Simulation summary

rock salt lead telluride [Fm-3m, No. 225], point defect Co_Pb by r2SCAN+rVV10 with HSE06 band edges (remark: further charges may be stable) -> zero phonon line (hole capture at charge -1) 0.80 eV, relaxation energy (hole capture at charge -1) 0.15 eV, emission peak if radiative (hole capture at charge -1) 0.65 eV, emission width at 300 K (hole capture at charge -1) 0.21 eV